Computed values

We ran PET-MAD corrected by r²SCAN+rVV10, by classical dynamics on KCuSc2Te4 in P2/m, No. 10 (remark: an upper limit) and found that its base-10 logarithm of the tracer self-diffusion coefficient of copper at 600 K with no defects introduced (value or upper bound) is -6.62 log₁₀ of cm²/s and its log₁₀ Cu-ion conductivity (or upper bound) of the defect-free crystal at 600 K from MD with a DFT-corrected potential is -2.59 S/cm.

We ran PET-MAD corrected by r²SCAN, by classical dynamics on Cu8Sn2S9 in P1 (element: Cu, temperature: 600, vacancies: 0) and found that its base-10 logarithm of the tracer self-diffusion coefficient of copper at 600 K with no defects introduced (value or upper bound) is -5.93 log₁₀ of cm²/s and its E_a for Cu diffusion (perfect lattice, DFT-corrected MLIP-MD) is 0.25 eV.

We ran PET-MAD corrected by r²SCAN, by classical dynamics on KBi2CuS4 in P2/m, No. 10 (element: Cu, temperature: 600, vacancies: 0) and found that its base-10 logarithm of the tracer self-diffusion coefficient of copper at 600 K with no defects introduced (value or upper bound) is -5.47 log₁₀ of cm²/s, its log₁₀ Cu-ion conductivity (or upper bound) of the defect-free crystal at 600 K from MD with a DFT-corrected potential is -1.01 S/cm and its E_a for Cu diffusion (perfect lattice, DFT-corrected MLIP-MD) is 0.21 eV.

When BiCuS2 in P3m1 (element: Cu, temperature: 600, vacancies: 0) is calculated with PET-MAD corrected by r²SCAN, by classical dynamics (remark: an upper limit), the base-10 logarithm of the tracer self-diffusion coefficient of copper at 600 K with no defects introduced (value or upper bound) is -6.75 log₁₀ of cm²/s and the log₁₀ Cu-ion conductivity (or upper bound) of the defect-free crystal at 600 K from MD with a DFT-corrected potential is -1.98 S/cm.